First-principles data

- gas-phase reaction WF6 + Si(OOH)(OSiH3)3 → W(OOSi(OSiH3)3)F5 + HF, second reactant: a molecular model of a hydroperoxide; surface modeled: silica: PW6B95-D3(BJ)//ωB97X-D3(BJ) (remark: not checked against measurements) ΔH‡ (298 K, singlet path, vs. separated reactants) 70.1 kJ/mol
- gas-phase reaction Si(NMe2)4 + HF → SiF(NMe2)3 + HNMe2: ωB97M(2)//PBE0-D3(BJ) (remark: not checked against measurements; the barrier from the reactants' complex may be much higher) single-step enthalpy of the transition state relative to separated reactants at 298 K 30.5 kJ/mol
- the gas-phase reaction Hf(CH3)2Cp2 + cyclo[OSiH2OSiH2OSiH2] → Hf(OSiH2OSiH2OSiH2CH3)(CH3)Cp2, second reactant: a molecular model of a siloxane ring of three Si; surface modeled: silica: PBE0-D3(BJ)//ωB97X-D3(BJ) (remark: not checked against measurements) ΔH‡ (298 K, singlet path, vs. separated reactants) 68.9 kJ/mol
- the gas-phase reaction Ru(cyclo[CHCHCHCHN])(EtCp) + Si(OH)(NH2)3 → Ru(cyclo[CHCHCHCHN])(OSi(NH2)3) + EtCpH, second reactant: a molecular model of a silanol on nitride; surface modeled: silicon nitride; EtCpH: 1-ethylcyclopentadiene: PW6B95-D3(BJ)//ωB97X-D3(BJ) (remark: not checked against measurements; the saddle lies below the separated products; another of the model's groups binds in the highest saddle, which may lie too low; part of the path wasn't followed, so the barrier may be higher) ΔH‡ (298 K, singlet path, vs. separated reactants) 170.3 kJ/mol
- gas-phase reaction BH2(NiPr2) → BH2(NHiPr) + propene: r²SCAN-D4//PBE0-D3(BJ) (remark: not checked against measurements) H_TS − H_reactants at 298 K, single step 315.9 kJ/mol
- gas-phase abstraction Si(CH3)3(N(CH3)2) + H → Si(CH2)(CH3)2(N(CH3)2) + H2: PBE0-D3(BJ)//ωB97X-D3(BJ) (remark: the same calculation in ωB97M-V missed its lab check on activation energies) ΔH‡(298 K) relative to separated reactants on the doublet surface 22.0 kJ/mol
- gas-phase reaction Si(nPr)(OMe)3 + NH3 → Si(nPr)(NH2)(OMe)2 + MeOH: ωB97M-V//PBE0-D3(BJ) (remark: not checked against measurements; the barrier from the reactants' complex may be much higher) single-step enthalpy of the transition state relative to separated reactants at 298 K 119.9 kJ/mol, Gibbs free energy of activation at 298 K and 1 bar (one step, relative to separated reactants) 172 kJ/mol, Gibbs free energy of activation at 500 K and 1 bar (one step, relative to separated reactants) 206 kJ/mol, Gibbs free energy of activation at 700 K and 1 bar (one step, relative to separated reactants) 238 kJ/mol
- abstraction SiH2I2(g) + SiH3(g) → SiH2I(g) + SiH3I(g): PW6B95-D3(BJ)//ωB97X-D3(BJ) (remark: the same calculation in ωB97M-V missed its lab check on activation energies) ΔH‡(298 K) relative to separated reactants on the doublet surface 6.0 kJ/mol
- gas-phase reaction Mo(NtBu)2H(NMe2) → Mo(NtBu)2 + HNMe2: ωB97M-V//PBE0-D3(BJ) (remark: not checked against measurements; the saddle lies below the separated products; the products need a change of spin) H_TS − H_reactants at 298 K, single step 181.1 kJ/mol, activation Gibbs energy ΔG‡ at 298 K and 1 bar for a single step 179 kJ/mol, activation Gibbs energy ΔG‡ at 500 K and 1 bar for a single step 179 kJ/mol, activation Gibbs energy ΔG‡ at 700 K and 1 bar for a single step 179 kJ/mol
- homogeneous gas-phase ligand metathesis MoF6 + SiH3N(CH3)2 → Mo(N(CH3)2)F5 + SiH3F: r²SCAN-D4//ωB97X-D3(BJ) (remark: not checked against measurements) ΔH‡ (298 K, singlet path, vs. separated reactants) -5.6 kJ/mol
- the gas-phase abstraction WOCl4 + H → WOCl3 + HCl: PBE0-D3(BJ)//ωB97X-D3(BJ) (remark: the same calculation in ωB97M-V missed its lab check on activation energies; strong spin-orbit coupling is left out) ΔH‡(298 K) relative to separated reactants on the doublet surface -4.6 kJ/mol
- gas-phase reaction InH2Ph → InH + C6H6: ωB97M(2)//PBE0-D3(BJ) (remark: not checked against measurements) H_TS − H_reactants at 298 K, single step 238.3 kJ/mol